Calculated properties

LC-ωPBE run on unsaturated bond on three-coordinate Si (nearest neighbors Ge, O and Si) near the boundary between SiO2 and the (001) face of Si0.5Ge0.5 strained to the lattice parameter of Si, 0.7 Å into the Si0.5Ge0.5 from interface 2, total charge 0, reaction: Si• + H2 → Si-H + H (remark: one path at one site in one model; the released atom ends up bonded, not free; the same calculation in HSE06 missed its lab check) finished: energy of the initial state relative to the neutral dangling bond alone and H2 in the gas = 0.57 eV, energy of the transition state relative to the neutral dangling bond alone and H2 in the gas = 1.33 eV, reaction energy from separated reactants to separated products = 1.10 eV
HSE06 hybrid DFT run on InGaZnO4 in P2/m, N on O's site next to a vacancy of O, Ga and Zn ordered in rows, charge 0, spin 1/2, on the O site with 2 Ga and 2 Zn at a mean 1.99 Å and the O site with 2 Ga and 2 Zn at a mean 2.03 Å, about C1 symmetry, nucleus: Zn with 4 O at 1.96 to 2.17 Å, 3.32 Å from the atom with the most spin (remark: this charge is never the stable one; the isotropic part lacks core polarization) finished: isotropic ⁶⁷Zn hyperfine coupling a = 87.6 MHz, axial ⁶⁷Zn hyperfine coupling b (A∥ = a + 2b) = 4.45 MHz
scalar-relativistic r2SCAN run on isolated neutral Kr–Os atom pair, lowest electronic state found, head-on collision, vs. center-of-mass energy (remark: not checked against measurements) finished: distance of closest approach (at 300 eV) = 0.938 Å, distance of closest approach (at 1000 eV) = 0.692 Å, distance of closest approach (at 3000 eV) = 0.510 Å
ωB97M-V//r2SCAN+rVV10 run on hydroxylated m-ZrO2(-111) with 4.5 bridging OH/nm², reaction O-H* + MoO2Cl2 → O-MoO2Cl* + HCl at a full inhibitor layer of butylphosphonic acid (bound by BuPO3H2 + OH* → PC4H10O3* + H2O; 4.5 per nm²), slab cell with a surface area of 1.33 nm² (remark: not checked against measurements; from a constrained structure, not a true saddle; the reference layer relaxed to a lower form) finished: transition-state energy (relative to the separated reactants) = 3.02 eV, activation barrier (from the adsorbed state) = 3.58 eV, shift of the transition-state energy by the inhibitor (inhibited less uninhibited surface, each at its best site) = 5.17 eV
PBE0-D3(BJ) run on gas-phase reaction SnCl3(NEt2) → SnCl2(NEt2) + Cl finished: bond dissociation enthalpy at 298 K = 318.9 kJ/mol, reaction entropy at 298 K and 1 bar = 147 J/(mol K)
r2SCAN on PBEsol geometries run on MoSi2 in I4/mmm, random substitution of silicon by germanium, 3.2 defects per 100 lattice sites, i.e. 5% of the Si sublattice finished: rough share of the projected density of states at the Fermi level (on Mo) = 84 %, rough share of the projected density of states at the Fermi level (on Si) = 14 %, rough share of the projected density of states at the Fermi level (on Ge) = 1 %
B3LYP-D4/C-PCM run on fourth transition state in the aqueous cleavage of the Si-Si bond of Si(SiH3)(OH)2-SiH3 (a cluster model of silicon) by water (helped by ethylenediamine), 3 further explicit waters, etchant at 1 mol/L, associative path; at this point: H transfer finished: Si-Si distance (bond to the leaving group) = 3.997 Å, magnitude of the imaginary frequency = 1147 cm-1
transition-state theory on CCSD(T)//PBE0-D3(BJ) run on gas-phase reaction TaCl4(OEt) → TaHCl4 + MeCHO (remark: not checked against measurements; the saddle lies below the separated products) finished: log10 of the high-pressure rate constant in s⁻¹ (200 °C) = -7.9, log10 of the high-pressure rate constant in s⁻¹ (300 °C) = -4.2, log10 of the high-pressure rate constant in s⁻¹ (400 °C) = -1.6
rev-vdW-DF2 run on reaction AlH2(Me-amd)* → AlH(Me-amd)* + H* on Cu(111), Me-amd: N,N'-dimethylacetamidinate (remark: this method missed its lab check; no saddle, as the path falls straight to the products; a reactant or product has no intact minimum) finished: energy of the proposed path's top relative to the gas-phase reactant = -1.58 eV
LAK with a full core hole on r2SCAN geometries run on amorphous oxide with a metal composition of In:Ga:Zn = 1:3:2, O atom (neighbours Ga at 1.81 Å (which has 4 O), Zn at 2.01 Å (4 O), In at 2.17 Å (6 O)), pristine structure from quench run 1, 1 eV line broadening, absolute energy scale set by the measured peak of ZnO (remark: such values missed their lab check; a learned potential made the glass) finished: onset of the O K-edge absorption (where the cross-section reaches 0.25 Mb) = 531.27 eV, centroid of the O K-edge absorption (over 528 to 548 eV) = 538.73 eV, peak energy of the O K-edge absorption (1st of 4 peaks) = 532.8 eV, peak energy of the O K-edge absorption (2nd of 4 peaks) = 535.9 eV, peak energy of the O K-edge absorption (3rd of 4 peaks) = 540.2 eV, peak energy of the O K-edge absorption (4th of 4 peaks) = 543.1 eV
optB88-vdW//rev-vdW-DF2 run on SiHN(CH3)2 adsorbed on Sc/Si-terminated ScSi(010) (axes c < a < b) (remark: the same calculation in rev-vdW-DF2 missed its lab check; the program warned about an electronic state) finished: formation energy (against CH4(g), NH3(g), SiH4(g) and H2(g)) = 0.25 eV
PBEsol on r2SCAN+rVV10 geometries run on rutile TiO2 supercell (8 formula units) with 1 Sn substituting for Ti, film orientation: (110), biaxial strain: 0%, space group: C2/m, axes: ideal rutile cell with a ≤ b (remark: this method missed its lab check) finished: optical permittivity along a = 6.80, optical permittivity along b = 6.80, optical permittivity along c = 8.07
DFT-LDA run on Pca2₁ ZrO2 with 3.12% Sr on cation sites, compensated by vacancies on 1.56% of O sites, (001)-oriented film, ε = +2% (biaxial), one Zr31SrO63 special quasirandom structure, monodomain, x1 along the long cell axis, x3 along P referenced to fluorite (remark: not checked against measurements) finished: elastic constant C44 = 79 GPa, elastic constant C55 = 72 GPa, elastic constant C66 = 99 GPa
DFT (PBEsol) run on cuprite (Cu2O), interstitial Zn diffusion, path: the lowest for long-range travel, charge 0 (remark: not checked against measurements) finished: migration barrier = 0.71 eV
harmonic transition-state theory on rev-vdW-DF2 run on surface reaction Si3H8(ads) → SiH3SiH2SiH2(ads) + H(ads) on C49-TiSi2(021) with Si termination (lattice parameters a < c < b) (remark: this method missed its lab check on barriers; the barrier may be too low, as DFT didn't follow the whole path) finished: log10 of the backward rate constant in s⁻¹ (300 °C, per site at unit coverages) = 5.7, log10 of the reaction probability per collision from the gas (300 °C) = 0.0
transition-state theory on ωB97M-V//r2SCAN+rVV10 run on a-Al2O3 slab with 7.2 surface OH per nm², 1,2,4-triazole adsorbed, slab cell with a surface area of 1.11 nm² (remark: not checked against measurements; includes a surface proton's move; one patch of a glass that a learned potential made; the slab has a lower form) finished: Arrhenius activation energy of molecular desorption (250 °C) = 1.47 eV, log10 of the rate constant of molecular desorption in s⁻¹ (150 °C) = 0.4, log10 of the rate constant of molecular desorption in s⁻¹ (250 °C) = 3.8, log10 of the rate constant of molecular desorption in s⁻¹ (350 °C) = 6.0, log10 of the rate constant of molecular desorption in s⁻¹ (450 °C) = 7.6
ωB97M-V//r2SCAN+rVV10 run on SiH3(NMe2) adsorbed on 4H-SiC(0001), with one OH on each top Si atom, intact molecule, surface coverage 1.02 nm^-2 (remark: not checked against measurements; an idealized termination) finished: adsorption energy (negative if bound) = -0.57 eV
r2SCAN+rVV10//rev-vdW-DF2 run on CH3CH(CH3)CH3 adsorbed on Ru(0001) (remark: the same calculation in rev-vdW-DF2 missed its lab check) finished: adsorption energy (negative if bound) = -0.68 eV, formation energy (against CH4(g) and H2(g)) = 1.47 eV
r2SCAN meta-GGA run on RhSi in Pnma, off-center N on Rh's site (remark: not checked against measurements; may depend on the cell's size) finished: formation energy relative to that of N's most stable site (extreme Rh-rich limit, where a native defect costs no energy) = 2.14 eV, formation energy relative to that of N's most stable site (extreme Si-rich limit, where a native defect costs no energy) = 0.00 eV, formation energy relative to that of N's most stable site (chemical potentials midway between their two extremes) = 0.00 eV
HSE06 on r2SCAN geometries run on amorphous In-Ga mixed oxide with a molar In-to-Ga ratio of 3:1, O atom (bonded to 2 In and 1 Ga; 3.44 Å from the defect) (the higher in coupling of 2 such) at an O vacancy (charge 0; the missing O was bonded to 1 In and 2 Ga; nearest metals Ga at 2.0 Å, In at 2.0 Å, Ga at 2.7 Å, Ga at 3.2 Å and In at 3.5 Å) (remark: such values missed their lab check; a learned potential made the glass) finished: quadrupole coupling C_Q of ¹⁷O = 5.82 MHz
rev-vdW-DF2 run on elementary step CH3CHCH2* + * → CH2CHCH2* + H* on Rh(111) (remark: this method missed its lab check) finished: activation barrier from the adsorbed reactant = 0.35 eV, energy of the transition state relative to the gas-phase reactant = -0.93 eV
PBEsol ΔSCF on r2SCAN+rVV10 geometries run on amorphous Si3N4 with 4.3 NH2 and 4.3 NH per nm², Si atom (bonded to 3 Cl and Si) of intact adsorbed Si2Cl6, coverage 0.86 per nm² (remark: not checked against measurements; one small patch, and a learned potential made the glass; the surface is metastable, as it has a lower form) finished: core-level Si 2p3/2 binding-energy shift (relative to Si bonded to 3 Cl and Si in gaseous Si2Cl6) = -2.57 eV
HSE06 + transition-state theory with r2SCAN prefactors run on hydrogen interstitial (H_i) in a-In-Ga-Zn-O with In:Ga:Zn = 2:1:1, simulation cell of 171 atoms, sample ID 2 (remark: a learned potential made the glass; the activation energy is too high, to judge by measurements) finished: activation energy of the defect's diffusivity (charge +1, 100 to 400 °C) = 1.17 eV, log10 of the diffusivity's Arrhenius prefactor in cm²/s (charge +1, 100 to 400 °C) = -1.7
ωB97X-D3(BJ) run on gaseous InF2⁻, singlet, anion of: indium difluoride finished: Hirshfeld charge on the In atom = 0.01 e, Hirshfeld charge on each F atom = -0.50 e
ωB97M-V//ωB97X-D3(BJ) run on process AlCl3(OH2)(g) + e⁻ → AlCl2(OH2)(g) + Cl⁺(g) + 2e⁻ (remark: not checked against measurements) finished: thermochemical threshold energy at 0 K = 18.32 eV
rev-vdW-DF2 run on Mo(NH3)(CO)6 bound to the (001) face of β-Mo2N terminated by both molybdenum and nitrogen finished: shortest bond from adsorbate Mo to surface Mo = 2.98 Å, shortest bond from adsorbate C to surface N = 1.45 Å, shortest bond from adsorbate C to surface Mo = 2.10 Å, shortest bond from adsorbate O to surface Mo = 2.12 Å, longest Mo-C bond length within the adsorbate = 2.41 Å, longest C-O bond length within the adsorbate = 1.37 Å
r2SCAN+rVV10 run on TiCl4 adsorbed on bare Co(0001), coverage 1.19 per nm², intact finished: net Bader charge on the adsorbate = -0.82 e, work function change on adsorption = -0.20 eV, magnitude of the adsorbate's Hirshfeld spin moment = 0.59 μB
optB88-vdW//rev-vdW-DF2 run on VBr2 in C2/m (remark: not checked against measurements; open d shells are described poorly without a U) finished: harmonic free energy of formation at 200 °C (from solid V and Br2 gas at 1 bar) = -0.884 eV/atom, harmonic free energy of formation at 300 °C (from solid V and Br2 gas at 1 bar) = -0.829 eV/atom, harmonic free energy of formation at 400 °C (from solid V and Br2 gas at 1 bar) = -0.775 eV/atom
r2SCAN-D4//ωB97X-D3(BJ) run on gaseous IrF2Cl⁺, quartet, cation of: chlorodifluoroiridium (remark: a ground state's spin is unsure) finished: electronic energy of the doublet relative to the quartet = 0.14 eV
r2SCAN+rVV10 on r2SCAN geometries run on AlN in P6_3mc, cleavage along a (10-10) plane doped with As at N sites, WZ phase, As coverage of the plane 1.62 nm⁻² = 1 per 4 primitive surface cells, cell charge q = 0, interlayer distance at the cut 1.79 Å, both surfaces Al–N terminated (remark: not checked against measurements) finished: change in the rigid work of separation per As atom (from the pure crystal's) = -2.25 eV, peak traction (in rigid separation, estimated at r2SCAN's peak opening) = 42.2 GPa, relative change in the peak traction (from the pure crystal's, estimated at r2SCAN's peak opening) = -6.9 %
r2SCAN+rVV10 with HSE06 band edges run on 2H-MoS2 in P63/mmc, Ru on Mo's site finished: zero phonon line (electron capture at charge +1) = 0.93 eV, relaxation energy (electron capture at charge +1) = 0.16 eV, mean phonon energy (electron capture at charge +1) = 23 meV, lower bound on the Huang Rhys factor (electron capture at charge +1) = 6.7, classical barrier to nonradiative capture (electron capture at charge +1) = 0.96 eV, emission width at 300 K (electron capture at charge +1) = 0.22 eV
ωB97X-D3(BJ) run on gaseous InH2(NMe3)⁺, singlet, cation of: dihydrido(trimethylamine)indium finished: Hirshfeld charge on the In atom = 0.70 e, Hirshfeld charge on each lone H on the central In = -0.08 e, Hirshfeld charge on the trimethylamine ligand = 0.46 e